V_O with 2 added H near the a-Al2O3/a-SiO2 interface, 1.2 Å into the amorphous Al2O3 from interface 1 | TASK (remark: one site in one model; a metastable level in HSE06; the defect moves or rebonds away from this site; the same calculation in HSE06 missed its lab check) | thermodynamic transition level ε(+2/+1) relative to the valence band maximum of amorphous Al2O3 3.08 eV